First-principles data

Fe7C3 (space group P63mc) / r²SCAN / electron occupation of the 3d subshell per iron atom: 6.7 / DOS-weighted average of E − E_F over occupied Fe 3d states: -2.94 eV / electron occupation of the 2p subshell per carbon atom: 3.5 / DOS-weighted average of E − E_F over occupied C 2p states: -5.80 eV
YMgCu2 (space group Amm2) / r²SCAN / unscreened Drude plasma energy: 4.92 eV / lowest bare plasma energy over all polarisations: 3.84 eV / lowest-energy plasmon: 12.09 eV / plasmonic figure of merit −ε′/ε″ at 633 nm: 0.88 / fraction of incident sunlight absorbed by an opaque specimen: 33 % / visible light transmission (VLT) through a 10 nm film: 33 %
C2H6OS (space group #14) / r²SCAN+rVV10 / EFG V_zz (O): 16.5 ×10²¹ V/m² / O quadrupolar asymmetry parameter η_Q: 0.25 / magnitude of the O quadrupole coupling constant: 10.2 MHz / highest zero-field quadrupole resonance frequency of the O nuclei: 3.02 MHz / EFG V_zz (S): -19.6 ×10²¹ V/m² / S quadrupolar asymmetry parameter η_Q: 0.30
Ba6SbAs2I3 (space group #12) / r²SCAN+rVV10 / electron occupation of the 4s subshell per arsenic atom: 1.8 / occupied As 4s band center relative to the valence band maximum: -8.37 eV / electron occupation of the 4p subshell per arsenic atom: 5.0 / occupied As 4p band center relative to the valence band maximum: -0.43 eV / electron occupation of the 5p subshell per iodine atom: 5.7 / occupied I 5p band center relative to the valence band maximum: -3.61 eV
C11H20Cl3NO3 (space group #4) / r²SCAN+rVV10 shifted to the HSE06 gap / real part of the refractive index for E ∥ c at 589 nm: 1.60 / refractive index n along [010] at λ = 589 nm: 1.61 / refractive index at 589 nm normal to the bc plane: 1.64
KCaRhCl6 (space group #163) / r²SCAN+rVV10 / average Bader charge of K: 0.87 e / average Bader charge of Ca: 1.60 e / average Bader charge of Rh: 1.04 e / average Bader charge of Cl: -0.59 e
CuPuF5 (space group #15) / r²SCAN / volume per atom: 15.8 Å^3/atom
Ca4AlSn3 (space group #140) / r²SCAN / reflectivity (450 nm): 55 % / reflectivity (550 nm): 50 % / reflectivity (633 nm): 47 % / reflectivity (650 nm): 46 %
YFe2CP (space group Cmcm) / r²SCAN / single-crystal elastic constant C11: 265 GPa / single-crystal elastic constant C12: 90.3 GPa / single-crystal elastic constant C13: 84.8 GPa / single-crystal elastic constant C22: 272 GPa / single-crystal elastic constant C23: 43.3 GPa / single-crystal elastic constant C33: 253 GPa
Ni2BeSi2 (space group #164) / r²SCAN / ρλ along the worst axis: 14.1 ×10⁻¹⁶ Ω m²
Ba3Fe2TiO9 (space group #186) / r²SCAN+U shifted to the HSE06 gap / calculated onset–gap separation (E_onset − E_gap): 0.11 eV / direct absorption onset at α = 10 μm⁻¹: 2.19 eV / 589 nm absorption coefficient due to k-conserving transitions: 2.0 per μm / ideal solar conversion efficiency of a 0.5 micron thick PV cell without phonon-assisted absorption: 21.0 %
Tb4RhCd (space group #216) / r²SCAN / average Bader charge of Tb: 0.93 e / average Bader charge of Rh: -2.34 e / average Bader charge of Cd: -1.36 e
CuGaF5 (space group Immm) / r²SCAN+U / average volume of copper atoms by Bader partitioning: 9.7 Å3 / average volume of gallium atoms by Bader partitioning: 6.2 Å3 / average volume of fluorine atoms by Bader partitioning: 14.0 Å3
LaPdSn2 (space group #11) / r²SCAN / σ_abs/V for a small spherical nanoparticle in water at λ = 400–700 nm: 16 μm²/μm³ / σ_abs/V for a small spherical nanoparticle in water at λ = 700–1350 nm: 6.6 μm²/μm³
Y5RuAg2 (space group #55) / r²SCAN / unscreened Drude plasma energy: 2.34 eV / lowest bare plasma energy over all polarisations: 1.93 eV / lowest-energy plasmon: 12.02 eV / plasmonic figure of merit −ε′/ε″ at 633 nm: 0.01 / fraction of incident sunlight absorbed by an opaque specimen: 45 % / visible light transmission (VLT) through a 10 nm film: 30 %
CsRbKBi (space group F-43m) / r²SCAN+rVV10 / energy spacing of the two uppermost valence bands: 0.00 eV